First-principles data

r2SCAN + harmonic transition-state theory gives O vacancy near the amorphous HfO2/amorphous InGaZnO4 interface (0.7 Å into the amorphous HfO2 from interface 2, total charge +1, reaction: H in the O vacancy → the vacancy + H on a nearby anion) (remark: one path at one site in one model; only H's modes are counted; no tunnelling; not checked against measurements) a kH/kD for the forward reaction at 125 °C of 1.8, a kH/kD for the forward reaction at 400 °C of 1.6, a reverse H/D kinetic isotope effect at 125 °C of 4.0 and a reverse H/D kinetic isotope effect at 400 °C of 2.3.
r2SCAN predicts that an O atom (bonded to 1 Ga and 2 Zn; 2.79 Å from the defect) at an O vacancy holding two H (charge +2; as one H on metal and a hydroxyl; the missing O was bonded to 1 In and 3 Zn; nearest metals Zn at 1.7 Å, Zn at 2.2 Å, Zn at 2.2 Å, In at 2.5 Å and Zn at 3.0 Å) in In-Ga-Zn oxide (amorphous, 2:1:3 metal atomic ratio) (remark: such values missed their lab check; a learned potential made the glass) has a C_Q (e²qQ/h) of ¹⁷O of -3.70 MHz and an asymmetry ηQ of the quadrupole coupling tensor of 0.89.
r2SCAN+rVV10 gives the reaction [C5H9O2]* + Ru(tmm)(CO)3 → [C5H9O2]Ru(tmm)(CO)2* + CO (Ru(tmm)(CO)3 = tricarbonyl(trimethylenemethane)ruthenium) at a full inhibitor layer of pivalic acid (bound by tBuCOOH + OH* → C5H9O2* + H2O; 2.8 per nm²) on a-SiO2 with an OH site density of 4.1 sites/nm² (1.45 nm² supercell) (remark: not checked against measurements; one patch of a glass that a learned potential made; the slab has a lower form) a reaction energy with the products still adsorbed, referenced to the separated reactants of 1.16 eV and an overall reaction energy, separated reactants to separated products of 1.28 eV.
RPBE ΔSCF on r2SCAN+rVV10 geometries predicts that an O atom (bonded to C and Si, and to Mo of the surface) of intact adsorbed SiMe3(OMe) on Mo(110), with half a layer of O in threefold hollows (2×1) (coverage 0.89 per nm²) (remark: its lab check passed, but had no case like this; at best metastable, as a reacted form is lower) has an O 1s core-electron binding energy (CEBE) from EF on a scale anchored to one measured line of 532.54 eV.
ωB97M-V//ωB97X-D3(BJ) predicts that the vapor-phase conversion of SiF4 and Al(CH3)2Cl into SiClF3 and Al(CH3)2F by exchange of ligands has a κ_Eckart (highest TS, 100 °C) of 1, a κ_Eckart (highest TS, 200 °C) of 1, a κ_Eckart (highest TS, 300 °C) of 1 and a κ_Eckart (highest TS, 400 °C) of 1.
optB88-vdW//r2SCAN+rVV10 predicts that tricarbonyl(trimethylenemethane)ruthenium adsorbed on a full inhibitor layer of methanesulfonic acid (bound by MeSO3H + NH2* → CH3SO3* + NH3; 3.4 per nm²) on a-Si3N4 with 4.3 NH2/nm² and 4.3 NH/nm² (1.16 nm² supercell) (remark: not checked against measurements; one patch of a glass that a learned potential made; the slab has a lower form) has a molecular adsorption energy (negative if bound) of -0.81 eV.
ωB97X-D3(BJ) predicts that gaseous B2Cl4 (name: diboron tetrachloride) has an energy of zero-point vibrations of 0.367 eV, a smallest harmonic wavenumber of 22 cm-1 and a highest normal-mode frequency (harmonic) of 1176 cm-1.
PBE0-D3(BJ)/SMD//B3LYP-D4 gives HF2⁻ attack on the germanium model cluster Ge(GeH3)2F-H in water with cleavage of the Ge–H bond (with 3 extra explicit water molecules and 1 M etchant, via a direct route with no adduct, other than the lowest route identified) (remark: this method missed its lab check; ωB97M-V's barriers for Ge and SiGe are far above those from measured etch rates) a Gibbs energy of activation at 25 °C taken as the largest increase from the reactants or any preceding minimum of 125.5 kJ mol⁻¹.